Crystal & Space group & Case & Functional & Remark & Result \\
\hline
Cs2K2Mg4P3Sb & I4mm & - & DFT-PBEsol & - & hole effective mass (harmonic mean over directions) 0.643 m_e; isotropic shear modulus μ (Hill approximation) 14.77 GPa; VRH-averaged elastic modulus E 36.40 GPa; stiffness matrix element C11 61.20 GPa; stiffness matrix element C12 7.87 GPa \\
La2Lu2S4TeSe & C2 & - & DFT-PBEsol & doubtful: the cell and its end members may not have kept one structure & mixing enthalpy with respect to C2/m Lu4S4TeSe and C2/m La4S4TeSe 26.56 meV/atom \\
As2BeK3Rb & R3m & - & PBEsol0 & - & calculated band gap 2.1 eV \\
Mo6PtSn & Pm-3 & - & r²SCAN-L & - & formation energy per atom 0.0 eV/atom \\
Ag3BMg & P6_3/mmc & in the MgRh3B lattice & DFT-HSE06 & - & calculated band gap 0.0 eV \\
MgPt3 & Cmmm & - & PET-OMat-S (machine-learned potential) & - & K_0 178 GPa \\
CaCdO6Sn2 & Imm2 & - & TASK & doubtful & hole effective mass (harmonic mean over directions) 1.936 m_e \\
Au3BiSe4 & C2/m & - & DFT-PBEsol & - & formation energy per atom -0.1 eV/atom \\
AlGaN4Sc2 & P4/mmm & ε_biax = -2.4% in the (001) plane & HLE16 & - & calculated band gap 0.8 eV \\
ordered Si0.5Ge0.25Sn0.25 & Cm & -1% uniaxial strain parallel to [010] & PET-OMAD-S (machine-learned potential) & - & lowest optical-branch frequency at the BZ center (negative for an imaginary mode) 36.95 cm⁻¹ \\
orthorhombic PtSi & Pnma & - & DFT (LDA) & - & DOS within ~0.2 eV of E_F 0.234 states/eV per atom \\
CuGdO2 & P6_3/mmc & pressure: 3 GPa & rigid-ion Morse (force field) & doubtful: it relaxed to a cell whose proportions differ from the given one's by over 8% & volume per atom 15 Å3/atom \\